Simulation summary

formula  space group  functional  absorption cross section per unit volume of a small sphere in water from 400 to 700 nm [μm²/μm³]  absorption cross section per unit volume of a small sphere in water from 700 to 1350 nm [μm²/μm³]
trigonal barium strontium aluminum silicide BaSrAl₂Si₂  P3̄m1  r2SCAN  10  11
trigonal silver manganese chloride AgMn₂Cl₆  P3̄1m  r2SCAN+U  3.5  13
Sc2Hf6Zr  C2/m  r2SCAN  16  5.1
monoclinic copper palladium selenide CuPdSe₄  C2/m  r2SCAN  15  3.2
tetragonal Cu-Zn-In compound Cu₁₅Zn₄In  P4/mmm  r2SCAN  27  0.67
orthorhombic Sc₄SiS₂  Cmcm  r2SCAN  19  9.3
monoclinic Mg-Pt-Sn compound MgPt₂Sn₂  C2/m  r2SCAN  16  5.5
rhombohedral lanthanum zinc nitride La₃ZnN  R3̄c  r2SCAN+rVV10  24  5.8
orthorhombic Ti₃B₃N  Cmcm  r2SCAN  15  5.8
orthorhombic Ti-Mo-Cu compound Ti₄Mo₃Cu  Pmmm  r2SCAN  12  4.2
hexagonal V₄AlC₂S  P6̄m2  r2SCAN  14  5.6
tetragonal thorium platinum silicide ThPt₂Si₂  P4/nmm  r2SCAN  14  7.0
orthorhombic Ni-Ga-Al compound Ni₅Ga₂Al  Cmmm  r2SCAN  22  4.0
orthorhombic La₃GeSe₂  Immm  r2SCAN+rVV10  15  10
orthorhombic La₄As₃F  Cmmm  r2SCAN+rVV10  10  17
cubic lanthanum tin nitride La₃SnN  Pm3̄m  r2SCAN+rVV10  17  9.3